Computed values

Task: estimate the RPBE result for substitutional W in fcc metallic silver (remark: the same calculation in PBEsol missed its lab check).
Answer: relaxation volume -2.6 Å3, biaxial strain coefficient of the formation energy, (111) plane, tensile strain positive 14 meV/% and strain coefficient of the formation energy for uniaxial stress along [100], tension positive 2 meV/%